First-principles data

## zirconium (Zr) in P6$_3$/mmc, hexagonal, vacancy-assisted titanium migration, occupying the Zr lattice site, associated with a missing Zr atom
DFT-r2SCAN results
magnetic moment of Ti (at the transition state): 1.47 μB
relaxation volume (at the transition state): -15.2 Å³
shortest Ti-Zr distance (at the transition state): 2.68 Å

## MoSi2 in I4/mmm, Ti migration by the interstitial mechanism
DFT-r2SCAN results
magnetic moment of Ti (at the transition state): 0.0 μB
relaxation volume (at the transition state): 26.0 Å³
shortest Ti-Si distance (at the transition state): 2.09 Å
shortest Ti-Mo distance (at the transition state): 2.44 Å